Computed values

Within PBE0-D3(BJ)//ωB97X-D3(BJ), the product complex of the gas-phase protolysis Mo(CH2CHCH2)Cp(CO)2 + HCOOH → Mo(CH2CHCH2)(HCOO)(CO)2 + CpH (singlet) (remark: not checked against measurements) is found to have a ΔH(298 K) relative to separated reactants of 58.2 kJ mol⁻¹. Within LAK ΔSCF on r2SCAN geometries, an O atom (neighbours Ga at 1.91 Å (which has 5 O), Ga at 1.91 Å (5 O), In at 2.20 Å (5 O); 3.59 Å from the defect) at an O vacancy holding one H (charge -1; as H on metal; the missing O was bonded to 2 In and 1 Ga; nearest metals Zn at 1.5 Å, In at 1.9 Å, Zn at 2.1 Å, Zn at 2.6 Å and Ga at 3.0 Å) in amorphous InGaZnO4 (cooled at 270 K/ps) (remark: not checked against measurements; a learned potential made the glass; metals trap two of the electrons, and in HSE06 such forms are almost never as stable as charge +1; includes a lasting rearrangement of the glass; without the cell's charged background, about 0.2 eV higher per unit of positive charge) is found to have an O 1s core-level binding energy shift relative to the O average in the defect-free film of -0.22 eV. Within LDA, monoclinic ZrO2 of space group P21/c doped with Sc at a 6.25% cation-site fraction and F at a 3.12% anion-site fraction (stress-free, one quasi-random Zr30Sc2O62F2 cell) (remark: not checked against measurements) is found to have a shortest pseudocubic lattice parameter of 5.090 angstrom, an intermediate axis length of the pseudocubic unit cell of 5.168 angstrom and a largest pseudocubic lattice parameter of 5.247 angstrom. Within r2SCAN+rVV10, rutile TiO2 with 1 Be_Ti and 1 V_O per 8-f.u. cell (lowest arrangement found, stress-free, space group P1) (remark: not checked against measurements) is found to have an effective number of neighbours coordinating titanium of 5.3, a greatest distance of any Ti atom from its ideal site of 0.36 angstrom and a greatest distance of any O atom from its ideal site of 0.17 angstrom. Within harmonic transition-state theory on RPBE//rev-vdW-DF2, the reaction Ta(NH2)Br2* + H* → Ta(NH2)Br* + HBr* on N-terminated ε-TaN(10-11) (remark: no saddle, and the path may rise further) is found to have a log10 k_fwd (s⁻¹ per site, unit coverages) at 200 °C of -18.7, a log10 k_fwd (s⁻¹ per site, unit coverages) at 300 °C of -13.0, a log10 k_fwd (s⁻¹ per site, unit coverages) at 400 °C of -9.0 and a log10 of the reverse rate constant in s⁻¹ at 300 °C, per site at unit coverages of 3.4. An ordered monolayer of the thiol C10H5F17S (R-SH → RS* + ½ H2, R = 1H,1H,2H,2H-perfluorodecyl) on bare Cu(100) (2.63 molecules per nm², 1 per cell) was studied in optB88-vdW on rev-vdW-DF2 geometries (remark: not checked against measurements; without the metal adatoms that real thiolates bind), where its reaction energy per molecule relative to the uncoated surface and gas-phase molecules (negative = favorable) equals -2.55 eV. The reaction O-[C3H7Cl2Si]* + Hf(NMe2)4 → O-Hf(NMe2)3* + [C3H7Cl2Si]NMe2* (Hf(NMe2)4 = tetrakis(dimethylamido)hafnium) at a full inhibitor layer of trichloro(propyl)silane (bound by Si(nPr)Cl3 + H* → SiC3H7Cl2* + HCl; 2.5 per nm²), less one molecule per cell, on amorphous HfO2 with 6.7×10¹⁴ OH/cm² (1.19 nm² cell) was studied in rev-vdW-DF2//r2SCAN+rVV10 (remark: not checked against measurements; one patch of a glass that a learned potential made), where its ΔE, separated reactants → adsorbed products equals -0.76 eV. migration of the H atom deeper into ScSi at its Sc-terminated (010) surface (axes c < a < b, 1.7 H atoms/nm², from its most stable site up to 2.15 Å deep to that 2.15 to 4.3 Å deep, no tunneling) was studied in rev-vdW-DF2 + harmonic transition-state theory (remark: not checked against measurements; run without spin, though it may be magnetic), where its log₁₀ rate constant (s⁻¹) at 200 °C equals 10.1, its log₁₀ rate constant (s⁻¹) at 300 °C equals 10.6 and its log₁₀ rate constant (s⁻¹) at 400 °C equals 11.0. An O vacancy holding one H (charge 0; as H on metal; the missing O was bonded to 1 In and 2 Ga; nearest metals In at 1.9 Å, Zn at 2.0 Å, In at 2.4 Å, In at 2.5 Å and Ga at 3.4 Å) in In-Ga-Zn oxide (amorphous, 4:1:1 metal atomic ratio) was studied in LAK on r2SCAN geometries (remark: not checked against measurements; a learned potential made the glass; the structure isn't a minimum in HSE06; this form is never the stable one in HSE06), where its standard deviation σ of the entire In, Ga and H hyperfine pattern in ESR equals 367.3 mT, its second-moment width √M2 of the full In, Ga and H ESR hyperfine envelope omitting the nucleus with the largest share of M2 equals 8.6 mT and its normalized participation ratio of the spin density (~170-atom cell) equals 0.041. gaseous BF2Br (name: bromodifluoroborane) was studied in ωB97X-D3(BJ), where its harmonic wavenumber of normal mode 1 of 6 in order of increasing frequency equals 296 cm⁻¹, its harmonic wavenumber of normal mode 2 of 6 in order of increasing frequency equals 353 cm⁻¹, its harmonic wavenumber of normal mode 3 of 6 in order of increasing frequency equals 573 cm⁻¹, its harmonic wavenumber of normal mode 4 of 6 in order of increasing frequency equals 636 cm⁻¹, its harmonic wavenumber of normal mode 5 of 6 in order of increasing frequency equals 1225 cm⁻¹ and its harmonic wavenumber of normal mode 6 of 6 in order of increasing frequency equals 1443 cm⁻¹. Within ωB97X-D3(BJ), the gas-phase oxidative addition CoCp(CO) + NH3 → CoH(NH2)Cp(CO) is found to have an entropy of the singlet transition state relative to the separated reactants at 298 K and 1 bar of -166.1 J/(mol K) and a zero-point energy correction to the activation enthalpy from separated reactants (singlet pathway) of 1.4 kJ mol⁻¹. Within r²SCAN, an extra N atom in amorphous W2N (mean over cells) (remark: not checked against measurements; the glass itself settled at a site, which makes this unsure; a learned potential made the glass) is found to have a zero-point correction to the solution energy at the most stable site (from N2 gas) of 0.02 eV. the gas-phase dissociative electron attachment e⁻ + NClBr2 → NBr2 + Cl⁻ was studied in B2GP-PLYP-D3(BJ)//ωB97X-D3(BJ) (remark: not checked against measurements), where its thermochemical threshold at 0 K equals -1.96 eV. The reaction O-H* + Hf(NMe2)4 → O-Hf(NMe2)3* + HNMe2 (Hf(NMe2)4 = tetrakis(dimethylamido)hafnium) at a full inhibitor layer of (dimethylamino)trimethylsilane (bound by SiMe3(NMe2) + H* → SiC3H9* + C2H7N; 3.9 per nm²), less one molecule per cell, on amorphous Ta2O5 with 4.7×10¹⁴ OH/cm² (1.27 nm² cell, gas at 10 Pa) was studied in transition-state theory on HSE06-D3(BJ)//r2SCAN+rVV10 (remark: not checked against measurements; an unconfirmed saddle; one patch of a glass that a learned potential made; the slab has a lower form; with estimated vibrations), where its Ea(from adsorbed state, 250 °C) in the Arrhenius rate law equals 0.43 eV, its log10 of the first-order rate constant for reaction of the adsorbed species, in s⁻¹, at 250 °C equals 5.6, its log kb (base 10, backward reaction, s⁻¹) at 250 °C equals 11.1 and its log10 of the reactive sticking probability at 250 °C equals -7.9. Within LDA, Pca2_1 Hf0.5Zr0.5O2:(La,Al) with 3.12% La and 3.12% Al on the cation sublattice and 1.56% charge-compensating V_O on the O sublattice (stress-free, one quasi-random Hf15Zr15LaAlO63 cell) (remark: not checked against measurements) is found to have an a-axis lattice constant of 5.197 angstrom, a b-axis lattice parameter of 4.985 angstrom and a c-axis lattice parameter of 5.030 angstrom. the reaction Si(OCH3)3(CH2CH2CH3) + H2O → Si(OH)(OCH3)2(CH2CH2CH3) + CH3OH in aqueous solution (undissociated molecules at 1 mol/L in pure water, no explicit solvent) was studied in ωB97M-V/SMD//B3LYP-D4 (remark: checked against only a few measurements), where its G(products) − G(reactants) at 25 °C equals -8.6 kJ mol⁻¹ and its electronic energy change of the reaction equals 4.7 kJ mol⁻¹. Within RPBE//rev-vdW-DF2, CH3CH2OH* → CH2CH2OH* + H* on Rh(111) precovered with 6.0 Cl/nm² (1.01 nm² cell) (remark: any barrier to entering the layer is left out) is found to have a saddle-point energy with respect to the gaseous reactant of 1.29 eV. Al,Ti-codoped m-HfO2 (P21/c), 12.5% Al and 6.25% Ti per cation site, compensating V_O on 3.12% of O sites (stress-free, one quasi-random Hf26Al4Ti2O62 cell) was studied in r2SCAN+rVV10, where its Born effective charge Z* of Al (average) equals 3.30 e, its Born effective charge Z* of Hf (average) equals 5.06 e, its Born effective charge Z* of Ti (average) equals 5.02 e and its Born effective charge Z* of O (average) equals -2.50 e. the aqueous conversion of [In(C3H11N2)(OH)(H2O)4]³⁺ (octahedral, singlet, ligand bound by 1 amine N, protonated at amine N) to [In(C3H10N2)(H2O)4]³⁺ (octahedral, singlet, ligand bound by 2 amine N) (balanced by liquid water; ligand, in any protonation state: 1,3-diaminopropane) was studied in ωB97M-V/SMD//B3LYP-D4 with 12 explicit outer waters and a learned potential's vibrations (remark: not checked against measurements; unsure by about 10 kJ/mol), where its standard free energy change ΔG° at 25 °C equals 6.0 kJ mol⁻¹. YPtSn (Pnma) (r2SCAN structure, axes b < a < c) was studied in GGA-PBEsol, where its average Fermi velocity equals 5.30 ×10⁵ m/s. Within DLPNO-CCSD(T)/CBS//B3LYP-D4 plus ωB97M-V/SMD solvation with no outer waters, the aqueous equilibrium [Cu(H2O)4]⁺ + C3H5NO2S²⁻ ⇌ [Cu(C3H5NO2S)(H2O)]⁻ + 3 H2O (ligand, in any protonation state: L-cysteinate) (remark: the same calculation in ωB97M-V/SMD missed its lab check; the method's mean absolute error on like measurements is 9.5 log units) is found to have a log10 of the complex formation constant at 25 °C of 26.5. Within r2SCAN+rVV10, CO2 on unpassivated, bare Ir(111) (coverage 0.98 per nm², intact) is found to have a sum of the net atomic Bader charges over the adsorbate of -0.03 e and a ΔWF on adsorption of -0.13 eV. A vacancy of O in alpha-quartz SiO2 (P3221) (net spin 0 μB at charge +2 and 1 μB at charge +1) was studied in HISS (remark: one charge is never the lowest (negative U); this method missed its lab check), where its transition level ε(2+/+) measured from the VBM equals 4.01 eV and its transition level ε(2+/+) measured down from the CBM equals 4.96 eV. The reaction SiH2CH3* → SiH* + CH4(g) (elimination from an adsorbed fragment; the group's CH3 leaves with one of its own H atoms) at the two atoms of one dimer (Si-SiH2CH3 and Si-H) on otherwise H-covered Si(001) with a (2×1) reconstruction (2.36 nm² cell) was studied in transition-state theory on rev-vdW-DF2//r2SCAN+rVV10 (remark: not checked against measurements), where its common logarithm of the reaction rate constant over the barrier (s⁻¹) at T = 400 °C equals -5.7, its common logarithm of the reaction rate constant over the barrier (s⁻¹) at T = 600 °C equals -1.3, its common logarithm of the reaction rate constant over the barrier (s⁻¹) at T = 800 °C equals 1.5 and its common logarithm of the reaction rate constant over the barrier (s⁻¹) at T = 1000 °C equals 3.4. An ordered alloy with Sc on 1 of 4 Al sites in AlN (P63mc) (wurtzite structure, neutral Al3ScN4 cell of symmetry P3m1, Sc fills whole (0001) planes) was studied in GGA-PBEsol, where its mean lattice parameter ⟨a⟩ (host-cell basis) equals 3.200 angstrom and its mean c lattice constant per host cell equals 5.120 angstrom. Within r2SCAN-D4//ωB97X-D3(BJ), the removal of one chlorine atom from an isolated TiClBr molecule to leave TiBr (remark: not checked against measurements) is found to have a bond strength (BDE, 0 K) of 4.98 eV. Within scalar-relativistic r2SCAN, an isolated neutral Ne–Cr atom pair (lowest electronic state found, the interaction energy over the bare nuclei's repulsion) (remark: not checked against measurements) is found to have a screening function χ at an internuclear separation of 0.125 Å of 0.423, a screening function χ at an internuclear separation of 0.15 Å of 0.368, a screening function χ at an internuclear separation of 0.2 Å of 0.280, a screening function χ at an internuclear separation of 0.25 Å of 0.218, a screening function χ at an internuclear separation of 0.3 Å of 0.176 and a screening function χ at an internuclear separation of 0.35 Å of 0.145. Within r2SCAN ΔSCF, a vacancy of Ga next to a vacancy of O in beta-Ga2O3 (C2/m) (charge -1, on the Ga site with 4 O at 1.84 to 1.87 Å, the Ga site with 4 O at 1.84 to 1.87 Å, the O site with 3 Ga at 1.84 to 1.94 Å and the Ga site with 4 O at 1.84 to 1.87 Å, atom: Ga with 6 O at 1.93 to 2.03 Å, part of the defect) (remark: such values missed their lab check, which had only other elements) is found to have a Ga 2p binding energy minus its site-averaged value in the defect-free lattice of -0.61 eV, a Ga 2p BE shift due to initial-state effects, relative to the pristine bulk value averaged over Ga sites of -0.64 eV and a core-hole screening component of the Ga 2p XPS chemical shift with respect to the mean over gallium sites in the defect-free crystal of 0.03 eV. Within harmonic transition-state theory on rev-vdW-DF2, the reaction Cu(acac)2* → Cu(CH3C(O)CHC(CH2)O)(acac)* + H* on Al-terminated θ-CuAl2(001) precovered with 5.5 CH3 per nm² (1.83 nm² cell, acac: acetylacetonate) (remark: this method missed its lab check on clean surfaces' barriers; the surface itself rearranges; the layer rearranges into a higher form than its reference, and a lower one may exist; may be too fast, as any rise to the separated fragments isn't counted) is found to have a log₁₀ of the reaction probability per gas-surface collision at 300 °C, without blocking by the layer of 0.0. An In atom (with a share of the trapped electrons; neighbours O at 2.07, 2.09 and 2.20 Å; nearest metal In at 2.71 Å; 3.1 Å from the defect) at an O vacancy holding one H (charge -1; as H on metal; the missing O was bonded to 3 In and 1 Ga; nearest metals In at 2.0 Å, Ga at 2.1 Å, In at 2.5 Å, In at 3.3 Å and In at 3.6 Å) in a-In-Ga-O (cation ratio In:Ga = 3:1) was studied in LAK ΔSCF on r2SCAN geometries (remark: not checked against measurements; a learned potential made the glass; it may ionize in a larger cell; metals trap two of the electrons, and in HSE06 such forms are almost never as stable as charge +1; includes a lasting rearrangement of the glass; without the cell's charged background, about 0.2 eV higher per unit of positive charge), where its In 3d core-level binding energy shift relative to the In average in the defect-free film equals -0.77 eV. a short-circuited W(110)/Hf0.5Zr0.5O2(001)/W(110) capacitor with a polar Pca2_1 film (8 cation planes thick, ordered alloy, bcc W strained to fit the film, abrupt single-domain model, polarization counted from cubic fluorite, with 1/2 H added for each outermost cation at its top interface, polarized toward the top interface, planes counted from the interface that the polarization points away from) was studied in r2SCAN+rVV10 (remark: not checked against measurements), where its layer-resolved density of states at EF for cation layer 1 equals 0.10 per eV per cation, its layer-resolved density of states at EF for cation layer 2 equals 0.0058 per eV per cation, its layer-resolved density of states at EF for cation layer 3 equals 0.00029 per eV per cation, its layer-resolved density of states at EF for cation layer 4 equals 2.3e-05 per eV per cation, its layer-resolved density of states at EF for cation layer 5 equals 5.2e-05 per eV per cation and its layer-resolved density of states at EF for cation layer 6 equals 0.00048 per eV per cation. Within r2SCAN molecular dynamics, the recoil ejection of O from the surface of bare anatase TiO2(101) (kick along the outward normal to the O atom, which has 3 O-Ti bonds to the surface and lies 0.64 Å below the highest atom, 1.16 nm² cell at 0 K, one trajectory after a recoil of 10.32 eV) is found to have a rise in potential energy 4.89 fs into the simulation of 0.93 eV, a rise in potential energy 10.25 fs into the simulation of 3.38 eV, a rise in potential energy 15.62 fs into the simulation of 5.68 eV, a rise in potential energy 23.82 fs into the simulation of 7.14 eV, a rise in potential energy 33.96 fs into the simulation of 8.08 eV and a rise in potential energy 44.33 fs into the simulation of 8.65 eV.